When an isolated sheet of NbS4W is calculated with rSCAN, the work function is 6.12 eV.